Computed values

the gas-phase reaction Si(CH3)3(OC(CF3)(CHC(CF3)(O))) → Si(CH2)(CH3)(OC(CF3)(CHC(CF3)(O))) + CH4 by ωB97M(2)//PBE0-D3(BJ) (remark: not checked against measurements) -> enthalpy of reaction at 298 K 141.9 kJ/mol
hydroxylated (-111) surface of monoclinic HfO2 with 2.3 terminal and 2.3 bridging OH groups per nm², O atom (in Cl3MoO; bonded to Mo) of the adsorbed product of the step O-H* + MoOCl4 → O-MoOCl3* + HCl, coverage 0.76 × 10¹⁴ cm⁻² by r2SCAN on r2SCAN+rVV10 geometries (remark: the product may have lower forms) -> O Bader charge (ground state) -0.72 e
gas-phase protolysis Rh(C2H4)2Cp + CH3OH → Rh(C2H4)2(CH3O) + CpH by r2SCAN-D4//ωB97X-D3(BJ) (remark: the same calculation in ωB97M-V missed its lab check on activation energies; the saddle lies below the separated products) -> enthalpy of the singlet transition state relative to the separated reactants at 298 K 97.0 kJ/mol
low-density a-InGaZnO4 model with ρ = 5.24 g·cm⁻³, O atom (bonded to 1 In, 2 Ga and 1 Zn; 3.61 Å from the defect) at interstitial H (charge +1; as a hydroxyl; nearest metals Zn at 2.5 Å, In at 2.7 Å, Ga at 3.2 Å, Ga at 3.4 Å and Zn at 3.5 Å) by r²SCAN (remark: not checked against measurements; a learned potential made the glass; without the cell's charged background, about 0.2 eV higher per unit of positive charge; with the core hole its sign may differ) -> O 1s binding energy shift in the initial-state approximation, relative to the O mean in the pristine film 0.97 eV, initial-state ΔBE(O 1s) vs. the same atom without the defect 0.10 eV
Ru(0001), with a full layer of H in fcc hollows, reaction BuSH → SBu* + H* (by S-H scission; BuSH = butanethiol), 1.01 nm² cell by RPBE//r2SCAN+rVV10 (remark: not checked against measurements) -> adsorbed-product state energy with respect to the isolated reactants 1.45 eV
amorphous SiO2 with 4.1 OH per nm², reaction Mo(CO)6 → Mo(CO)5* + CO at a full inhibitor layer of butyltrihydroxysilane (bound by Si(nBu)(OH)3 + H* → SiC4H11O2* + H2O; 2.8 per nm²), 1.45 nm² cell, gas at 10 Pa by transition-state theory on r2SCAN+rVV10 (remark: not checked against measurements; from a constrained structure, not a true saddle; one patch of a glass that a learned potential made; the slab has a lower form; with estimated vibrations) -> log10(ν / s⁻¹) of the reaction out of the adsorbed state at 250 °C 12.1, decadic logarithm of the rate coefficient in s⁻¹ for reaction out of the adsorbed state at 250 °C -5.2
Si + Ni system (two neutral atoms in free space), lowest electronic state found, relative to the separated-atom limit by scalar-relativistic CCSD(T) (remark: not checked against measurements) -> interaction energy ΔE_int at 1.2 Å 18.49 eV, interaction energy ΔE_int at 1.3 Å 10.45 eV, interaction energy ΔE_int at 1.4 Å 5.201 eV, interaction energy ΔE_int at 1.5 Å 1.773 eV, interaction energy ΔE_int at 1.6 Å -0.438 eV, interaction energy ΔE_int at 1.8 Å -2.590 eV
amorphous Ga-Zn mixed oxide with a molar Ga-to-Zn ratio of 1:1, O atom (bonded to 4 Zn; 2.92 Å from the defect) at an O vacancy holding one H (charge +1; as H on metal; the missing O was bonded to 2 Ga and 2 Zn; nearest metals Zn at 1.6 Å, Zn at 1.9 Å, Ga at 3.1 Å, Zn at 3.1 Å and Ga at 3.2 Å) by HSE06 on r2SCAN geometries (remark: such values missed their lab check; a learned potential made the glass; includes a lasting rearrangement of the glass) -> ¹⁷O C_Q 1.89 MHz